CaGe2O5 in Pbam was studied in HSE06, where its lattice thermal conductivity along a at 300 K by the Boltzmann equation in HSE06 equals 7.18 W/(m K), its lattice thermal conductivity along b at 300 K by the Boltzmann equation in HSE06 equals 10.87 W/(m K), its lattice thermal conductivity along c at 300 K by the Boltzmann equation in HSE06 equals 10.90 W/(m K), its free path beyond which half of the heat is carried at 300 K by the Boltzmann equation in HSE06 equals 58.4 nm, its mean lattice thermal conductivity with one isotope of each element at 300 K by the Boltzmann equation in HSE06 equals 9.82 W/(m K) and its share of the heat-carrying phonons' scattering that is by four-phonon collisions at 300 K by the Boltzmann equation in HSE06 equals 3.6 %.
Within HSE06, Al6BrFNa4O24Si6Tl4 in P2 is found to have a lattice thermal conductivity along a at 300 K by the Boltzmann equation in HSE06 of 1.02 W/(m K), a lattice thermal conductivity along b at 300 K by the Boltzmann equation in HSE06 of 1.00 W/(m K), a lattice thermal conductivity along c at 300 K by the Boltzmann equation in HSE06 of 1.01 W/(m K), a free path beyond which half of the heat is carried at 300 K by the Boltzmann equation in HSE06 of 1.3 nm, a mean lattice thermal conductivity with one isotope of each element at 300 K by the Boltzmann equation in HSE06 of 1.01 W/(m K) and a share of the heat-carrying phonons' scattering that is by four-phonon collisions at 300 K by the Boltzmann equation in HSE06 of 18.5 %.